Simulation summary

| crystal | system | method | remark | result |
|---|---|---|---|---|
| gaseous BMe2(NHtBu) | name: (tert-butylamino)dimethylborane | G0W0@ωB97X-D3(BJ)//ωB97X-D3(BJ) | - | BE of occupied level 13 (levels counted from the highest, degeneracies grouped) 16.9 eV; BE of occupied level 14 (levels counted from the highest, degeneracies grouped) 18.7 eV |
| the reaction CH3CH2I* → CH2CH2I* + H* on Mo(110) precovered with 2.3 (Cp) per nm² | 1.75 nm² cell | harmonic transition-state theory on r2SCAN+rVV10//rev-vdW-DF2 | the same calculation in rev-vdW-DF2 missed its lab check on clean surfaces' barriers; any barrier to entering the layer is left out; the saddle is mainly another motion than the bond's breaking; further bonds break past the saddle | log10(reaction probability per collision from the gas) at 300 °C, site blocking by the layer ignored 0.0 |
| third intermediate in the aqueous cleavage of the Si-N bond of Si(NHSiH3)(NH2)2-NHSiH3 (a cluster model of silicon nitride) by OH⁻ with N(CH3)4⁺ | 3 further explicit waters, etchant at 1 mol/L, its parts already together, associative path; at this point: adduct | B3LYP-D4/C-PCM | - | interatomic distance r(Si-N) for the bond to the departing group 2.196 Å; Si-O bond length (entering group) 1.736 Å; angle between the newly bound group and the leaving group at the reaction center 176 ° |
| hafnon (hafnium orthosilicate) | vacancy–Si defect pair (V_O–Si_Hf), in the q = -2 charge state | r2SCAN | such values missed their lab check; the frozen core may make Si's shifts 10 to 20% too large | initial-state Si 2p core-level binding energy shift relative to the pristine crystal for an atom 1.2 Å from the defect center -1.67 eV; initial-state Si 2p core-level binding energy shift relative to the pristine crystal for an atom 2.5 Å from the defect center -1.61 eV; initial-state Si 2p core-level binding energy shift relative to the pristine crystal for an atom 3.0 Å from the defect center -1.01 eV; initial-state Si 2p core-level binding energy shift relative to the pristine crystal for an atom 3.2 Å from the defect center -0.65 eV |